Relaxed structures from a DFT study of interstitial H near the interface of amorphous SiO2 on β-Ga2O3(-201)

They can include metastable forms and reference structures, such as a clean host or a free molecule. Learned potentials proposed many of the starting structures, and made any amorphous part.

A periodic cell (Ga60HO156Si33, charge -1), relaxed in HSE06:
250
Lattice="10.5862 0 0 0.3246 10.5813 0 0 0 27.0751" pbc="T T T"
Ga 4.1 6.829 0.332
Ga 8.044 0.612 0.378
Ga 10.125 2.852 0.457
Ga 1.707 4.787 0.692
O 3.48 5.18 0.865
O 5.819 7.195 0.926
O 8.059 9.406 0.9
O 9.727 1.051 1.089
O 1.3 3.056 1.082
O 9.01 6.618 1.075
O 2.108 0.387 1.198
Ga 6.387 8.861 1.326
O 10.781 8.909 1.309
O 6.93 1.664 1.384
O 3.051 8.014 1.418
O 4.09 2.419 1.462
O 6.293 4.504 1.482
O 5.143 10.133 1.51
O 9.13 3.886 1.649
O 0.865 5.988 1.796
Ga 4.54 4.111 2.213
Ga 5.301 1.255 2.31
Ga 2.411 2.138 2.335
Ga 7.472 3.25 2.255
Ga 9.034 8.447 2.274
Ga 0.083 0.097 2.398
Ga 6.574 6.126 2.36
Ga 3.521 9.658 2.397
Ga 9.711 5.469 2.535
Ga 1.489 7.58 2.454
O 7.18 8.034 2.987
O 3.48 0.782 3.436
O 0.807 1.535 3.385
O 5.765 2.898 3.446
O 2.941 3.709 3.37
O 5.062 5.709 3.401
O 10.033 7.305 3.447
O 1.703 9.35 3.351
O 9.495 10 3.378
O 7.954 5.384 3.472
O 6.341 0.141 3.642
O 8.504 2.294 3.685
O 4.52 8.586 3.691
O 10.692 4.429 3.82
O 2.314 6.59 3.852
Ga 8.011 0.619 4.177
Ga 10.211 2.715 4.174
Ga 1.834 4.858 4.22
Ga 4.045 6.916 4.269
Ga 6.18 9.086 4.252
Ga 5.599 3.089 5.249
Ga 1.547 9.432 5.239
Ga 3.409 0.958 5.27
Ga 7.78 5.24 5.296
Ga 9.933 7.335 5.293
O 5.085 1.426 5.88
O 7.275 3.574 5.879
O 9.448 5.68 5.941
O 1.017 7.796 5.891
O 3.216 9.868 5.859
O 0.061 0.038 6.045
O 8.733 8.512 6.041
O 7.881 0.724 6.065
O 2.272 2.147 6.104
O 10.089 2.817 6.078
O 4.452 4.26 6.093
O 1.692 4.929 6.107
O 6.59 6.421 6.052
O 3.863 7.05 6.121
O 6.022 9.179 6.085
Ga 9.389 10.05 7.039
Ga 6.094 0.377 7.118
Ga 0.7 1.573 7.07
Ga 8.304 2.471 7.065
Ga 2.902 3.682 7.104
Ga 10.514 4.552 7.097
Ga 5.059 5.801 7.096
Ga 2.086 6.677 7.081
Ga 7.2 7.936 7.107
Ga 4.236 8.819 7.116
O 9.491 1.23 8.092
O 3.281 5.428 8.123
O 0.544 6.089 8.139
O 5.449 7.57 8.103
O 2.685 8.217 8.114
O 7.604 9.695 8.094
O 4.854 10.373 8.122
O 6.774 1.893 8.173
O 1.101 3.326 8.16
O 8.953 3.956 8.177
O 1.69 0.509 8.342
O 6.092 4.742 8.343
O 8.239 6.837 8.329
O 10.399 8.973 8.283
O 3.914 2.638 8.396
Ga 9.942 7.286 8.82
Ga 7.78 5.156 8.901
Ga 1.512 9.405 8.852
Ga 3.372 0.964 8.96
Ga 5.599 3.078 8.96
Ga 9.348 1.347 9.92
Ga 7.425 9.831 9.948
Ga 0.953 3.431 10.024
Ga 3.132 5.53 9.966
Ga 5.275 7.68 9.954
O 6.987 8.11 10.432
O 9.141 10.268 10.432
O 4.815 5.985 10.486
O 0.403 1.787 10.594
O 2.624 3.893 10.621
O 9.829 7.311 10.685
O 4.196 8.919 10.7
O 1.322 9.423 10.696
O 5.981 0.367 10.838
O 3.148 1.151 10.784
O 5.62 3.246 10.826
O 7.666 5.204 10.786
O 2.045 6.771 10.781
O 10.367 4.579 10.939
O 8.316 2.297 11.262
Ga 7.985 7.039 11.601
Ga 10.225 9.175 11.6
Ga 0.503 6.187 11.68
Ga 2.704 8.374 11.743
Ga 5.738 4.93 11.796
Ga 1.492 0.701 11.893
Ga 6.418 1.85 11.977
Ga 3.542 2.799 12
Ga 8.777 4.141 11.975
Ga 4.668 10.455 11.953
O 8.661 8.642 12.47
O 10.387 0.169 12.641
O 6.374 6.472 12.639
O 2.942 10.009 12.684
O 4.757 1.592 12.782
O 4.199 4.419 12.833
O 0.695 7.854 12.834
Ga 9.125 1.41 12.893
O 1.931 2.308 12.923
O 8.962 5.946 12.946
O 1.416 5.163 13.02
O 3.65 7.292 13.027
O 6.971 3.68 13.176
O 5.697 9.377 13.194
O 7.489 0.746 13.338
O 9.685 3.101 13.338
Ga 7.478 9.515 13.517
Ga 3.095 5.681 13.57
Ga 0.841 3.537 13.719
Ga 5.389 7.637 13.722
Si 8.399 6.573 14.41
Si 0.545 7.871 14.461
O 7.385 7.854 14.524
Si 6.979 3.866 14.824
O 0.851 9.368 14.95
O 9.766 7.212 15.041
O 1.65 6.855 15.069
O 7.786 5.251 15.159
O 0.756 4.172 15.437
O 4.856 7.233 15.415
O 7.639 2.548 15.525
O 5.494 3.976 15.505
O 9.253 0.395 15.622
O 3.14 5.158 15.66
Si 1.5 5.484 15.943
Si 0.48 10.44 16.088
O 1.152 1.134 16.274
Si 8.102 1.272 16.391
O 3.242 2.792 16.43
Si 4.179 4.102 16.412
Si 4.879 8.027 16.772
O 3.923 9.361 16.834
O 6.867 0.355 16.912
O 6.4 8.483 17.164
Si 2.117 1.997 17.277
O 0.922 5.911 17.363
O 0.502 9.568 17.435
O 8.914 1.742 17.694
O 4.493 4.581 17.933
O 4.276 7.145 18.01
Si 6.757 9.799 18.019
O 3.014 1.043 18.193
O 8.057 4.127 18.227
O 1.286 2.937 18.303
Si 3.809 10.102 18.279
O 9.138 6.393 18.741
Si 4.872 5.903 18.833
Si 10.759 6.252 18.756
O 5.357 10.133 18.822
Si 8.446 2.708 18.877
O 6.473 6.115 18.874
Si 0.992 9.2 18.929
O 7.988 9.538 19.048
O 2.58 9.434 19.122
Si 7.895 5.442 19.159
O 0.752 7.648 19.267
O 7.102 2.127 19.569
Si 0.629 3.432 19.709
O 0.561 5.044 19.735
O 10.553 10.076 19.839
O 9.722 2.825 19.851
O 4.285 5.884 20.338
Si 9.014 9.769 20.294
O 7.912 4.945 20.696
O 1.432 3.023 21.016
Si 6.953 1.5 21.066
O 8.132 0.415 21.164
O 5.508 0.813 21.256
O 9.122 8.509 21.299
O 3.36 10.181 21.696
Si 4.383 5.567 21.947
Si 4.148 0.748 22.131
O 3.55 2.23 22.113
O 7.29 2.691 22.088
Si 7.284 4.306 22.058
O 5.726 4.701 22.156
Si 2.355 3.28 22.312
O 3.042 4.74 22.328
O 0.89 8.75 22.54
Si 9.834 8.553 22.769
Si 2.188 9.725 22.797
O 4.491 6.846 22.934
O 1.279 0.571 23.203
O 8.22 4.821 23.25
O 9.365 7.185 23.486
O 9.21 9.803 23.584
O 4.576 0.464 23.655
O 1.473 3.054 23.665
O 3.064 9.164 24.025
Si 8.26 6.173 24.141
O 6.741 6.675 24.166
Si 0.87 1.677 24.29
O 9.855 1.534 24.364
Si 5.221 7.164 24.391
Si 4.393 9.891 24.645
O 5.499 8.745 24.695
Si 8.97 0.245 24.839
O 7.67 0.703 25.643
O 4.325 6.627 25.6
O 8.647 5.86 25.653
O 1.528 1.365 25.75
O 10.072 9.976 25.984
O 4.06 10.566 26.072
H 9.404 2.767 26.191
O 10.659 7.442 26.215
O 1.872 9.344 26.387
Si 2.238 0.201 26.65
O 0.244 4.932 26.637
Si 9.789 6.171 26.742
Si 0.381 8.904 26.738

A periodic cell (Ga120HO312Si66, charge +1), relaxed in HSE06:
499
Lattice="10.9108 10.5813 0 -10.2616 10.5813 0 0 0 27.0751" pbc="T T T"
Ga -6.488 6.838 0.301
Ga 4.106 6.864 0.308
Ga -2.284 11.128 0.374
Ga 8.343 11.215 0.357
Ga -0.305 2.923 0.667
Ga 1.77 4.779 0.689
Ga 2.128 15.337 0.719
O 3.52 5.193 0.836
O -0.799 1.155 0.878
O -4.783 7.173 0.925
O 5.829 7.207 0.911
O -2.558 9.362 0.918
O 8.058 9.437 0.909
O -0.5 11.466 0.946
O 3.858 15.751 0.869
O 1.777 13.597 0.996
O -1.313 17.123 1.009
O 1.439 3.058 1.149
O -1.61 6.546 1.074
O 2.456 10.916 1.205
O -8.187 10.962 1.222
Ga -4.236 8.834 1.336
O 0.187 8.807 1.297
Ga 6.39 8.866 1.33
O 0.49 19.54 1.274
O -7.579 8.01 1.355
O 3.051 8.016 1.418
O -3.313 12.221 1.396
O 7.312 12.251 1.43
Ga 0.082 13.113 1.397
O -3.958 15.084 1.449
O -4.278 4.488 1.488
O -5.465 10.121 1.511
O -6.136 12.984 1.487
O 4.505 12.968 1.466
O -1.129 14.423 1.521
O -1.499 3.887 1.6
O 5.159 10.139 1.564
O 1.101 16.584 1.565
O 0.84 5.973 1.701
Ga -5.698 14.69 2.217
Ga 4.908 14.678 2.237
Ga -3.118 3.268 2.333
Ga -1.59 8.387 2.279
Ga -10.103 10.704 2.306
Ga -4.946 11.803 2.333
Ga 5.707 11.817 2.331
Ga 2.867 12.658 2.318
Ga -2.828 13.833 2.257
Ga -3.683 16.71 2.327
Ga -1.233 19.122 2.319
Ga -4.018 6.111 2.364
Ga 1.495 7.531 2.431
Ga -7.079 9.626 2.402
Ga 3.539 9.631 2.429
Ga 0.427 10.487 2.372
Ga -7.773 12.702 2.427
Ga 1.781 18.137 2.398
Ga -0.586 16.063 2.501
Ga -0.884 5.46 2.57
O -3.417 7.982 2.992
O 7.212 8.032 2.981
O 0.926 12.243 3.064
O 0.804 1.547 3.34
O -8.88 9.322 3.322
O -1.106 9.964 3.34
O 9.536 10.093 3.3
O 3.266 14.253 3.333
O 2.999 3.705 3.409
O 5.083 5.704 3.377
O -0.56 7.258 3.44
O 1.687 9.335 3.362
O -4.459 13.472 3.446
O -2.298 15.911 3.425
O 5.381 16.26 3.402
O -0.214 17.88 3.379
O -2.64 5.307 3.471
O -6.771 11.339 3.462
O 3.718 11.343 3.475
O 6.105 13.46 3.475
O -3.909 10.674 3.622
O -1.719 12.835 3.604
O -2.04 2.301 3.68
O -6.069 8.536 3.652
O 4.543 8.559 3.688
O 6.701 10.703 3.652
O 0.463 14.944 3.67
O 2.621 17.082 3.721
O 0.151 4.386 3.757
O 2.331 6.548 3.801
Ga -0.345 2.697 4.232
Ga -6.58 6.879 4.249
Ga -2.249 11.172 4.176
Ga 8.361 11.22 4.202
Ga 2.169 15.377 4.238
Ga 1.859 4.83 4.255
Ga 4.055 6.889 4.275
Ga -4.423 9.047 4.261
Ga 6.197 9.07 4.271
Ga -0.092 13.308 4.285
Ga -9.039 9.431 5.226
Ga -2.812 5.216 5.317
Ga -0.658 7.313 5.306
Ga 1.548 9.404 5.282
Ga -6.844 11.523 5.311
Ga 3.728 11.518 5.325
Ga -4.657 13.663 5.26
Ga 5.922 13.651 5.289
Ga -2.485 15.814 5.284
Ga -0.315 17.903 5.272
O -7.361 9.839 5.833
O -2.954 14.128 5.832
O -0.779 16.218 5.845
O 1.369 18.344 5.815
O -3.304 3.543 5.879
O -1.124 5.64 5.905
O 1.027 7.755 5.862
O 3.228 9.831 5.855
O -5.154 11.988 5.86
O 5.415 11.974 5.873
O -4.005 6.41 6.032
O 6.59 6.415 6.017
O -1.858 8.507 6.013
O 8.739 8.506 5.985
O -10.201 10.619 6.022
O 0.384 10.637 6.004
O -2.363 11.305 6.045
O -0.486 2.81 6.095
O 1.692 4.913 6.113
O -6.749 7.019 6.088
O 3.86 7.025 6.112
O -4.573 9.161 6.079
O 6.028 9.162 6.088
O 8.22 11.298 6.067
O -7.996 12.722 6.095
O 2.56 12.724 6.076
O -0.171 13.398 6.102
O -5.809 14.831 6.087
O 4.753 14.825 6.08
O 1.999 15.485 6.086
Ga -1.202 10.043 7.039
Ga 9.395 10.039 7.041
Ga 0.703 1.562 7.099
Ga -2.285 2.459 7.099
Ga 2.903 3.668 7.127
Ga -0.078 4.542 7.128
Ga -5.539 5.788 7.094
Ga 5.059 5.788 7.105
Ga 2.086 6.655 7.101
Ga -3.391 7.922 7.106
Ga 7.208 7.923 7.102
Ga -6.356 8.806 7.12
Ga 4.242 8.793 7.134
Ga -4.174 10.946 7.131
Ga 6.421 10.94 7.14
Ga 1.024 12.14 7.119
Ga -1.979 13.048 7.098
Ga 3.214 14.249 7.126
Ga 0.241 15.142 7.126
Ga 2.409 17.253 7.077
O -1.089 1.22 8.098
O 3.281 5.411 8.127
O 0.533 6.086 8.128
O 5.454 7.545 8.095
O -5.152 7.55 8.086
O -7.911 8.207 8.088
O 2.68 8.201 8.101
O -2.98 9.688 8.078
O 7.62 9.674 8.081
O -5.741 10.365 8.104
O 4.854 10.354 8.116
O -0.767 11.808 8.093
O 3.59 15.994 8.113
O 0.857 16.679 8.103
O 1.104 3.317 8.169
O -1.642 3.954 8.174
O -0.17 8.955 8.24
O -3.497 12.469 8.159
O 7.089 12.46 8.168
O 1.422 13.9 8.162
O -1.318 14.547 8.155
O 0.157 19.53 8.241
O -4.492 4.721 8.315
O -2.34 6.818 8.294
O -8.557 11.067 8.327
O 2.034 11.059 8.324
O -4.153 15.3 8.313
O -2.001 17.394 8.278
O -6.337 13.194 8.383
O 4.243 13.187 8.373
Ga -0.651 7.284 8.831
Ga -0.321 17.868 8.835
Ga -2.818 5.153 8.913
Ga -9.073 9.392 8.862
Ga 1.514 9.383 8.868
Ga -2.487 15.74 8.917
Ga -6.886 11.53 8.981
Ga 3.707 11.521 8.983
Ga 5.917 13.65 8.971
Ga -4.666 13.655 8.976
Ga -1.23 1.33 9.943
Ga -0.905 11.909 9.945
Ga 0.956 3.422 10.047
Ga 3.133 5.518 9.985
Ga -5.317 7.665 9.955
Ga 5.277 7.661 9.963
Ga -3.156 9.814 9.954
Ga 7.435 9.81 9.955
Ga 1.285 14 10.048
Ga 3.456 16.101 9.974
O -3.594 8.086 10.393
O 7.001 8.08 10.395
O -1.43 10.235 10.394
O 9.159 10.236 10.4
O -5.763 5.962 10.461
O 4.829 5.958 10.467
O 0.421 1.767 10.583
O 2.636 3.872 10.616
O 0.75 12.342 10.572
O 2.965 14.453 10.607
O -0.761 7.303 10.682
O -6.4 8.912 10.676
O 4.191 8.908 10.681
O 1.318 9.407 10.695
O -0.436 17.879 10.683
O 1.641 19.986 10.692
O -2.921 5.199 10.783
O 2.034 6.763 10.767
O -4.28 10.945 10.816
O 6.308 10.939 10.817
O -7.113 11.722 10.791
O 3.476 11.72 10.79
O -4.624 13.822 10.825
O 5.952 13.819 10.823
O -2.588 15.78 10.783
O 2.356 17.343 10.761
O -0.224 4.572 10.938
O 0.104 15.151 10.933
O -1.936 12.863 11.266
O 8.645 12.863 11.267
Ga -2.614 7.036 11.608
Ga -0.364 9.164 11.609
Ga -2.283 17.615 11.613
Ga -0.037 19.747 11.612
Ga 0.499 6.18 11.691
Ga -7.885 8.364 11.739
Ga 2.703 8.362 11.742
Ga 0.827 16.759 11.691
Ga -4.525 15.499 11.813
Ga 6.061 15.502 11.807
Ga -8.772 11.28 11.913
Ga 1.817 11.277 11.911
Ga -1.815 4.137 11.988
Ga -5.922 10.45 11.952
Ga 4.668 10.447 11.954
Ga -3.838 12.417 11.974
Ga 6.749 12.416 11.971
Ga -6.724 13.378 12.026
Ga 3.868 13.377 12.02
Ga -1.487 14.714 11.987
O -1.948 8.649 12.449
O 8.645 8.645 12.454
O -4.224 6.478 12.62
O 6.367 6.474 12.624
O 0.117 10.749 12.63
O 10.703 10.749 12.634
O -7.647 9.998 12.679
O 2.943 9.997 12.68
O 4.194 4.417 12.834
O 0.688 7.858 12.834
O -5.501 12.166 12.775
O 5.088 12.164 12.775
O 4.52 14.999 12.831
O 1.013 18.434 12.832
O 1.924 2.306 12.931
O -1.626 5.949 12.945
Ga -1.138 11.986 12.935
Ga 9.447 11.989 12.93
O 2.251 12.888 12.924
O -1.298 16.524 12.946
O 1.42 5.155 13.016
O -6.936 7.277 13.002
O 3.653 7.275 13.002
O 1.748 15.734 13.014
O -4.891 9.37 13.173
O 5.702 9.367 13.173
O -3.286 14.265 13.169
O 7.297 14.269 13.171
O -0.899 3.099 13.343
O -2.78 11.32 13.336
O 7.807 11.319 13.338
O -0.571 13.679 13.344
Ga -3.115 9.51 13.529
Ga 7.477 9.508 13.532
Ga 3.092 5.681 13.597
Ga 3.42 16.262 13.595
Ga 0.839 3.541 13.739
Ga -5.206 7.637 13.718
Ga 5.383 7.636 13.716
Ga 1.168 14.12 13.739
Si -2.185 6.574 14.416
Si -1.859 17.149 14.417
O 7.383 7.846 14.519
O -3.208 7.85 14.517
Si 0.546 7.885 14.466
Si 0.869 18.459 14.464
Si -3.61 3.869 14.826
Si -3.285 14.445 14.824
O 1.163 19.959 14.946
O -0.823 7.226 15.039
O 0.854 9.382 14.952
O -0.494 17.794 15.041
O 1.65 6.861 15.061
O 1.979 17.44 15.059
O -2.804 5.255 15.157
O -2.478 15.83 15.158
O 0.742 4.189 15.447
O -5.76 7.247 15.404
O 4.824 7.261 15.402
O 1.073 14.77 15.447
O -2.622 13.127 15.516
O 7.968 13.134 15.517
O -4.775 14.553 15.489
O 5.813 14.553 15.499
O 3.135 5.159 15.64
O -1.003 10.991 15.616
O 9.57 10.985 15.634
O 3.466 15.74 15.645
Si 1.496 5.498 15.949
Si 1.828 16.077 15.949
Si -10.112 10.444 16.096
Si 0.481 10.448 16.101
O 1.14 1.143 16.285
O 1.47 11.726 16.311
Si 4.171 4.097 16.398
Si -2.164 11.853 16.391
Si 8.414 11.862 16.399
O -7.039 13.379 16.422
O 3.546 13.388 16.444
Si 4.501 14.684 16.413
Si -5.733 8.036 16.767
Si 4.85 8.052 16.762
O -6.684 9.373 16.838
O 3.9 9.387 16.845
O -3.401 10.933 16.895
O 7.167 10.953 16.902
O -4.209 8.487 17.145
O 6.374 8.503 17.144
Si -8.153 12.586 17.286
Si 2.437 12.592 17.311
O 0.936 5.936 17.371
O 0.492 9.564 17.44
O 1.277 16.515 17.374
O 0.834 20.144 17.436
O -1.363 12.315 17.703
O 9.207 12.327 17.716
O 4.481 4.586 17.915
O 4.814 15.171 17.93
O -6.334 7.151 18.004
O 4.248 7.155 17.99
Si -3.842 9.797 18.003
Si 6.737 9.811 18.007
O -2.511 4.163 18.2
O -7.247 11.638 18.199
O 3.35 11.648 18.221
O -2.177 14.728 18.173
O 1.284 2.945 18.32
Si -6.782 10.115 18.285
Si 3.801 10.12 18.297
O 1.617 13.527 18.355
O -1.446 6.428 18.727
O -1.121 17.008 18.691
Si -5.722 5.915 18.825
Si 4.87 5.916 18.793
Si 0.174 6.274 18.76
O -5.23 10.138 18.821
O 5.352 10.137 18.837
O -3.791 16.714 18.79
Si 0.499 16.858 18.751
Si -2.155 2.748 18.876
O -4.123 6.14 18.851
Si 0.981 9.214 18.939
Si -1.824 13.316 18.86
Si 1.318 19.794 18.936
O -2.606 9.528 19.025
O 7.981 9.551 19.021
Si -2.694 5.478 19.127
O -8.006 9.451 19.142
O 2.567 9.462 19.142
Si -2.368 16.052 19.082
O 0.752 7.664 19.289
O 1.072 18.246 19.289
O -3.188 12.777 19.554
O 7.388 12.804 19.576
Si 0.619 3.449 19.717
O 0.552 5.061 19.739
Si 0.93 14.039 19.739
O 0.857 15.65 19.742
O -0.054 10.094 19.84
O 0.286 20.68 19.832
O -0.878 2.849 19.856
O -0.563 13.426 19.856
O 4.312 5.897 20.311
Si -1.599 9.792 20.273
Si 8.998 9.82 20.26
O 4.607 16.47 20.338
O -2.376 15.563 20.623
O -2.689 4.983 20.666
O 1.421 3.047 21.038
Si -3.331 12.14 21.045
O -2.189 11.019 21.123
O 8.442 11.063 21.106
Si 7.269 12.154 21.064
O 1.688 13.668 21.094
O -1.488 8.55 21.31
O -4.8 11.503 21.256
O 5.825 11.473 21.304
O -1.182 19.174 21.317
O -7.309 10.324 21.735
O 3.349 10.26 21.719
Si 4.393 5.588 21.913
Si 4.706 16.175 21.946
Si -3.296 4.361 22.036
Si -2.968 14.935 21.995
O -2.932 13.321 22.071
O 7.645 13.326 22.103
O -4.53 15.299 22.148
Si -6.133 11.412 22.164
Si 4.462 11.403 22.166
O -6.728 12.89 22.24
O 3.84 12.873 22.156
O 6.051 15.312 22.172
Si 2.33 3.357 22.33
O 3.026 4.811 22.311
Si 2.65 13.922 22.356
O 3.351 15.376 22.372
O 0.897 8.779 22.523
O 1.172 19.428 22.566
Si -0.749 8.639 22.756
Si -8.448 9.823 22.835
Si 2.174 9.772 22.79
Si -0.474 19.288 22.773
O -6.076 6.88 22.931
O 4.527 6.862 22.908
O -2 15.525 23.14
O -2.343 4.925 23.199
O 1.523 11.179 23.216
O -9.08 11.208 23.342
O -1.284 9.979 23.507
O 9.238 10.045 23.523
O -1.252 7.331 23.569
O -0.991 17.972 23.567
O 1.443 3.155 23.697
O -5.662 11.049 23.662
O 4.849 11.125 23.71
O 1.792 13.673 23.752
O -7.541 9.213 24.021
O 3.048 9.207 24.022
Si -2.322 6.235 24.141
Si -2.006 16.814 24.108
O 6.721 6.605 24.317
O -3.85 6.692 24.254
Si 0.889 1.797 24.386
Si -5.379 7.175 24.399
Si 5.217 7.182 24.366
Si 1.278 12.249 24.373
O 5.547 8.767 24.551
Si -6.204 9.911 24.649
Si 4.412 9.882 24.621
O -0.701 1.705 24.681
O -5.12 8.749 24.747
O -0.289 12.133 24.745
Si -1.234 10.794 24.898
Si 9.277 10.943 24.862
O -1.885 5.818 25.624
O -6.31 6.615 25.582
O 4.271 6.738 25.581
H 0.612 15.103 25.609
O -1.463 16.354 25.551
O -2.553 11.278 25.659
O 7.967 11.413 25.651
O 2.078 11.916 25.749
O -8.657 12.105 25.833
O -0.643 9.666 25.927
O 9.905 9.903 25.956
O 4.127 10.371 26.139
O -6.539 10.581 26.087
O 0.448 18.021 26.236
O 0.241 7.2 26.317
O -8.804 9.478 26.322
O 1.82 9.322 26.372
O 0.672 15.508 26.482
O 0.117 4.628 26.721
Si 0.381 8.745 26.712
Si 2.628 10.689 26.658
Si -8.021 10.85 26.661
Si -0.471 16.79 26.724
Si 0.661 19.529 26.7
Si -0.807 6.032 26.781
